Simulation summary

MACE-MPA-0 (machine-learned potential) run on Li4Rh2MgPb in R3m finished: lowest zone-center optical phonon frequency (negative if imaginary) = 57.72 1/cm
DFT (PBE) run on VMnN in I-4m2 (remark: doubtful) finished: magnetization M = 0.5 μ_B/atom
DFT-LDA run on Al3P2As in Imm2, +1.6% biaxial strain in the (001) plane finished: distance from P to its farthest first-shell neighbor = 2.379 angstrom, perpendicular strain ε⊥ along the (001) normal = -1.694 %
DFT (PBE) run on Al3AsSb2 in P3m1 finished: theoretical bandgap energy = 0.4 eV
DFT (r2SCAN) run on KScTi2O6 in Fm-3m finished: direction-averaged hole mass mh (harmonic mean) = 1.026 m_e
DFT (PBEsol) run on MnCuCd2 in P4/mmm finished: density of states within about 0.2 eV of the Fermi energy = 0.660 states/eV per atom, spin polarization near EF = -44.40 %, largest local spin magnetic moment μ_spin = 3.324 Bohr magnetons
DFT (PBEsol) run on WMoSTe3 in Imm2 finished: direction-averaged hole mass mh (harmonic mean) = 0.616 m_e
hybrid DFT (HSE06) run on InS, ultrathin sheet, +0.8% biaxial strain in its plane finished: ionization energy = 6.9 eV
r²SCAN+D3(BJ) run on Mo3ReS8 in Pmm2 finished: cell length a = 3.163 angstrom, unit cell dimension b = 12.28 angstrom, cell length c = 5.501 angstrom, theoretical density = 5.676 g/cm³, average nearest-neighbour interatomic distance = 2.390 angstrom, smallest first-neighbour distance of molybdenum = 2.394 angstrom
DFT (PBEsol) run on Ge in P63/mmc (remark: doubtful) finished: average Fermi velocity = 12.60 10⁵ m/s
DFT (PBEsol) run on ZnGeO3 in R32 finished: enthalpy of formation = -1.6 eV/atom
DFT (PBEsol) run on In3Al3P4As2 in Cm, +1.6% biaxial strain in the (010) plane finished: direction-averaged hole mass mh (harmonic mean) = 0.223 m_e, ΔE vs. the undeformed cell = 5.148 meV atom⁻¹, mean in-plane normal stress in the tension-positive convention = 2.185 GPa
r²SCAN+D3(BJ) run on Sn2S3Se in P3m1, on the lattice of W2S3Se finished: average nearest-neighbour interatomic distance = 2.530 angstrom, mean Sn-site bond distance (CN = 6) = 2.552 angstrom
DFT (PBE) run on Pb2ZrTiO6 in P4/mmm finished: cell length a = 4.099 angstrom, cell length c = 8.111 angstrom, theoretical density = 7.914 g/cm³, average nearest-neighbour interatomic distance = 2.162 angstrom
WC run on SiSn in P63mc finished: lowest zone-center optical phonon frequency (negative if imaginary) = 43.45 1/cm
HSE06@PBE run on Cs2Zn3N2Se in P6/mmm finished: theoretical lowest direct bandgap = 1.017 eV